| Crystal | Symmetry | Case | Theory | Remark | Result |
|---|---|---|---|---|---|
| In$_5$N$_2$PSb$_2$ | Cm | - | hybrid DFT (HSE06) | - | electronic DOS in a window of about ±0.4 eV centered on the Fermi energy 0.061 states/eV per atom |
| Ca$_2$La$_2$Zn | Cmcm | - | optB88-vdW | - | electronic DOS in a window of about ±0.4 eV centered on the Fermi energy 1.276 states/eV per atom; maximum phonon frequency at Γ (simulation cell) 164.0 cm⁻¹ |
| Zr$_2$PSe$_2$ | C2/m | - | optPBE-vdW | - | electronic DOS in a window of about ±0.4 eV centered on the Fermi energy 0.334 states/eV per atom; maximum phonon frequency at Γ (simulation cell) 358.9 cm⁻¹ |
| TaVCu$_6$Zn$_4$ | I4/mmm | at 15 GPa | hybrid DFT (HSE06) | doubtful: it relaxed to a cell whose proportions differ from the given one's by over 8% | electronic DOS in a window of about ±0.4 eV centered on the Fermi energy 0.329 states/eV per atom |
| In$_2$Ga$_3$P$_3$Te$_3$ | Pmm2 | - | SCAN+rVV10 | - | electronic DOS in a window of about ±0.4 eV centered on the Fermi energy 0.067 states/eV per atom |
| Sc$_3$Co$_6$In$_2$Ga | C2/m | - | HISS+SOC | - | electronic DOS in a window of about ±0.4 eV centered on the Fermi energy 0.178 states/eV per atom |
| HfSnSe$_4$ | P$\bar{1}$ | - | DFT-LDA | - | electronic DOS in a window of about ±0.4 eV centered on the Fermi energy 0.313 states/eV per atom |
| K$_2$GaBC$_2$ | C2/m | - | HSEsol | - | electronic DOS in a window of about ±0.4 eV centered on the Fermi energy 0.049 states/eV per atom; E$_{mix}$ (ref. KBC and KGaC, both P63/mmc) 122.6 meV per atom |